Computed values

According to optB88-vdW//r2SCAN+rVV10, bis(ethylcyclopentadienyl)ruthenium adsorbed on a full inhibitor layer of (diethylamino)trimethylsilane (bound by SiMe3(NEt2) + H* → SiC3H9* + C4H11N; 0.7 per nm²) on methylated amorphous SiO2 (a model of SiOCH), with 2.8 Si-CH3 and 1.4 OH per nm² (1.45 nm² cell) (remark: not checked against measurements; one patch of a glass that a learned potential made; the slab may have a lower form) has a non-dissociative adsorption energy (negative if bound) of -1.08 eV.